Computed values

| crystal | case | functional | remark | shorter forming-or-breaking Al-N distance at the TS [angstrom] | longer of the two Al-N distances involved in the reaction at the transition state [angstrom] | shorter forming-or-breaking C-Al distance at the TS [angstrom] | longer of the two C-Al distances involved in the reaction at the transition state [angstrom] |
|---|---|---|---|---|---|---|---|
| non-crystalline Al2O3 with 7.2 surface OH groups per square nanometer | reaction [C6H6N]* + AlMe2(OiPr) → Me* + [C6H6N]AlMe(OiPr) (AlMe2(OiPr) = isopropoxodimethylaluminium) at a full inhibitor layer of aniline (bound by aniline + OH* → C6H6N* + H2O; 4.5 per nm²), 1.11 nm² of surface per supercell | r2SCAN+rVV10 | an unconfirmed saddle; one patch of a glass that a learned potential made; the slab has a lower form | 1.99 | 2.09 | 2.08 | 2.45 |